Computed values

With LAK on r2SCAN geometries, we obtain for a Zn atom (with a share of the trapped electrons; neighbours O at 2.01, 2.04 and 2.08 Å; nearest metal Zn at 2.50 Å; 1.87 Å from the defect) at an O vacancy holding one H (charge -1; as H on metal; the missing O was bonded to 4 Zn; nearest metals Zn at 1.6 Å, Zn at 1.8 Å, Zn at 1.9 Å, Zn at 2.1 Å and Zn at 2.9 Å) in amorphous Ga-Zn oxide (Ga:Zn = 1:2) (remark: such values missed their lab check; a learned potential made the glass; it may ionize in a larger cell; metals trap two of the electrons, and in HSE06 such forms are almost never as stable as charge +1) a ⁶⁷Zn NQCC (C_Q) of -17.2 MHz and an asymmetry parameter η of the electric field gradient tensor of 0.88.
Calculations on thermal ALD of Ir on Ir(111) from IrH(CO)4, then H2O (doses: 10 Pa for 2 s then 100 Pa for 10 s, with 5 s purges) with a mean-field microkinetic model on r2SCAN+rVV10//rev-vdW-DF2 (worse than guessing on published processes) (remark: this model missed its lab check; the model has no sink for the precursor's carbon, so any that stays limits growth; self-limited growth) yield a net number of Ir atoms deposited per unit area per cycle at 100 °C of 3.0 atoms/nm².
Calculations on the reaction C6H11* + H2O → C6H12O + H* at a full inhibitor layer of 3-hexyne (bound by hexyne + H* → C6H11*; 3.0 per nm²) on hydroxylated monoclinic ZrO2(-111), with 4.5 bridging OH per nm² (1.33 nm² cell) with rev-vdW-DF2//r2SCAN+rVV10 (remark: r2SCAN+rVV10 missed its lab check on layers' densities and losses) yield a reaction energy to the adsorbed products, relative to the separated reactants of -0.24 eV, a reaction energy including product desorption, relative to the separated reactants of 0.45 eV and a desorption energy of the gaseous by-product of 0.69 eV.
With r2SCAN with semicore states, we obtain for an O atom (bonded to 1 In and 2 Ga at 1.87 to 2.10 Å) in amorphous indium gallium zinc oxide with an atomic ratio of In:Ga:Zn = 2:1:1 (pristine structure from quench run 1) (remark: such values missed their lab check; a learned potential made the glass) a ¹⁷O quadrupole coupling constant (C_Q) of 4.04 MHz.
Calculations on Cl_O in amorphous In-Ga oxide (In:Ga = 1:1) (site: O, original coordination: 2 Ga (1.84, 1.86 Å) + 1 In (2.08 Å), Fermi level: CBM, reference states: ½Cl2 and ½O2) with DFT (r2SCAN) (remark: a learned potential made the glass; not checked against measurements; one site in one model; includes a lasting rearrangement of the glass) yield a formation energy in charge state +1 of 1.78 eV.
With RPBE//rev-vdW-DF2, we obtain for atomic O adlayer on Pt(111) (surface cell area 1.29 nm²) an integral formation energy per adsorbate at 0.8 nm⁻², referred to gaseous O2 of -0.82 eV, an integral formation energy per adsorbate at 2.3 nm⁻², referred to gaseous O2 of -0.79 eV, an integral formation energy per adsorbate at 4.7 nm⁻², referred to gaseous O2 of -0.65 eV, an integral formation energy per adsorbate at 7.0 nm⁻², referred to gaseous O2 of -0.49 eV, an integral formation energy per adsorbate at 9.3 nm⁻², referred to gaseous O2 of -0.30 eV and an integral formation energy per adsorbate at 14.8 nm⁻², referred to gaseous O2 of 0.27 eV.
With hybrid DFT (HSE06), we obtain for near-interfacial V_O defect with one H atom added, a-Al2O3 on a-InGaZnO4 (at a depth of 0.2 Å in amorphous InGaZnO4 from interface 1) (remark: one site in one model; not checked against measurements) a dissociation energy for release of a free H atom, defect charge q = +1 in both initial and final states of 3.47 eV.
Calculations on the elementary step AlI3* → AlI2* + I* at the Al/Sc-terminated (111) surface of Al3Sc with harmonic transition-state theory on optB88-vdW//rev-vdW-DF2 (remark: the same calculation in rev-vdW-DF2 missed its lab check on barriers) yield a log10 of the forward rate constant in s⁻¹ at 200 °C of 10.3, a log10 of the forward rate constant in s⁻¹ at 300 °C of 10.6, a log10 of the forward rate constant in s⁻¹ at 400 °C of 10.9, a common logarithm of the rate constant of the back reaction in s⁻¹ per site, at 300 °C and unit coverages of 10.2 and a base-10 logarithm of the reactive sticking coefficient at 300 °C of 0.0.
Calculations on TiO2 anatase (epitaxial (101) film, -3% in-plane biaxial strain, C2/m symmetry) with r2SCAN+rVV10 (remark: not checked against measurements) yield a strain energy E_strain relative to the zero-stress cell of 56.4 meV per formula unit and an average in-plane normal stress (positive in tension) of -8.7 GPa.
With PBE0-D3(BJ)//ωB97X-D3(BJ), we obtain for cleavage of the SbCl(NCO)–Cl bond in gas-phase SbCl2(NCO) (remark: not checked against measurements) a bond dissociation energy at 0 K of 3.38 eV.
Calculations on layered Sr-doped Pca2₁ HfO2, Sr on 6.25% of cation sites filling adjacent cation planes ⊥ b in turn, with compensating vacancies on 3.12% of O sites (σ = 0, Hf30Sr2O62 supercell) with DFT (r2SCAN) (remark: not checked against measurements) yield an arithmetic mean of the Voigt and Reuss bulk moduli of 185 GPa and a modulus of rigidity (Hill average) of 98 GPa.
Calculations on the aqueous Si(OSiH3)3–F + H2O reaction (Si–F cleavage assisted by H3PO4, cluster model of fluorinated SiO2) (associative pathway, 3 additional explicit waters, etchant concentration 1 mol/L) with ωB97M-V/SMD//B3LYP-D4 (remark: this method missed its lab check) yield a Gibbs free energy barrier at 25 °C (largest rise from the reactants or any preceding minimum) of 71.5 kJ mol⁻¹, a log10 of the Eyring rate constant per bond (s⁻¹) at 25 °C and 1 M etchant of 0.3 and a per-bond log_10(k_TST/L mol⁻¹ s⁻¹) at 25 °C in the dilute limit of 0.3.